Computed values

cubic Fe-Rh compound Fe2Rh (space group Fd-3m) by HISS → magnetic moment 2.40 μB/atom
trigonal barium indium phosphide (BaInP) (space group P3m1) by r2SCAN meta-GGA → volume 31.5 Å³/atom
monoclinic tantalum tungsten vanadium carbide (TaWV2C4) (space group P2/m) by HISS+SOC → calculated band gap 0.00 eV
rhombohedral lanthanum gallium iron oxide (La2GaFeO6) (space group R-3) by r2SCAN meta-GGA (remark: not the ground state; without LO-TO splitting) → highest zone-center phonon 702 cm-1
monoclinic GaAlInB2N5 (space group Cm), (001) plane strained biaxially by -1.6% by r2SCAN meta-GGA → volume 9.2 Å³/atom
rhombohedral francium osmium fluoride (FrOsF6) (space group R-3m), (10-10) plane strained biaxially by -1% by r2SCAN+D3(BJ)-ATM → volume 19.0 Å³/atom
tetragonal Si3GeSn2 (space group I-4m2), (001) plane strained biaxially by +1% by HSE06 hybrid DFT → calculated smallest direct gap 0.754 eV
monoclinic BiSbAlS4Cl (space group Cm) by rVV10 (remark: without LO-TO splitting) → highest zone-center phonon 331 cm-1
tetragonal La-Cu-Al-Ga compound LaCuAl2Ga (space group I4mm), (001) plane strained biaxially by +3% by HSE06 hybrid DFT → calculated band gap 0.00 eV
tetragonal potassium sodium rubidium selenide (KNaRb2Se2) (space group P4mm) by HSE06 hybrid DFT → calculated smallest direct gap 2.300 eV, median energy of the optical transitions 6.006 eV
cubic IrSbTe (space group P2_13) by SCAN (remark: doubtful: it includes the strain energy of another functional's geometry) → formation energy -0.50 eV/atom
hexagonal Nb3CN2 (space group P-62m) by DFT (PBEsol) → bulk modulus 320 GPa
cubic ordered MgS0.25Se0.75 (space group Pm-3m) by DD-PBE0 → calculated smallest direct gap 2.889 eV
tetragonal Mg-Y-Sc compound Mg3Y2Sc (space group P4/mmm) by MACE-MPA-0 (machine-learned potential) → bulk modulus 43 GPa
tetragonal Pt-Rh-Li-Au compound Pt4Rh6LiAu (space group I4/mmm) by DFT (PBEsol) → bulk modulus 236 GPa
Ca2Co2BSi (space group Immm), -3% biaxial strain in the (100) plane by PET-OMAD-S (machine-learned potential) → energy relative to the unstrained cell 13.33 meV/atom, mean in-plane stress, positive in tension -4.337 GPa
monoclinic barium zinc cadmium oxide (Ba2Zn3CdO6) (space group C2) by DFT (PBEsol) (remark: doubtful) → static dielectric constant 31.9
Zr2SnS2Se4 (space group P3m1), +1.2% uniaxial strain along [11-20] by rVV10 → volume 25.5 Å³/atom
hcp Sr (space group P63/mmc) by r2SCAN meta-GGA → bulk modulus 12 GPa [lab value: Sr (fcc, Fm-3m): bulk modulus 11.61 GPa (298 K, annealed)]
HgSbO2F (space group P21/m), on the lattice of CdSbO2F by HSE06 hybrid DFT → calculated smallest direct gap 1.949 eV
trigonal magnesium cadmium sulfide (MgCd2S3) (space group P-3m1), (0001) plane strained biaxially by +4.5% by r2SCAN meta-GGA → static dielectric constant 35.4
ZnRh2 (space group Fd-3m) by DFT-LDA → density of states within about 0.2 eV of the Fermi level 1.101 states/eV per atom
trigonal scandium aluminum nitride (ScAl2N3) (space group P3m1), under 8 GPa pressure by HSE06 hybrid DFT → calculated band gap 4.17 eV
tetragonal Zr2Si (dizirconium silicide) (space group I4/mcm) by HSE06 hybrid DFT (remark: without LO-TO splitting) → highest zone-center phonon 342 cm-1
trigonal Mo3S2Se4 (space group P-3m1) by HSE06 hybrid DFT → calculated band gap 0.00 eV
trigonal InB2P2Sb (space group P3m1) by DFT-LDA → calculated band gap 0.00 eV
rhombohedral Ni-Au compound Ni4Au (space group R-3m), under 8 GPa pressure by r2SCAN meta-GGA → volume 11.8 Å³/atom
cubic cesium mercury telluride (Cs2HgTe) (space group Fm-3m) by MS2 (remark: doubtful: it includes the strain energy of another functional's geometry) → formation energy -0.76 eV/atom
Y2NiAg (space group Amm2) by AM05 → volume 21.6 Å³/atom
tetragonal SrLa2S2F4 (space group I4/mmm), (001) plane strained biaxially by -0.5% by r2SCAN meta-GGA → volume 18.0 Å³/atom
Cs2HgCl (space group Cmcm) by PET-OMat-S (machine-learned potential) → formation energy -1.16 eV/atom
TiAl4 (space group R-3m) by HSE06 hybrid DFT → calculated band gap 0.00 eV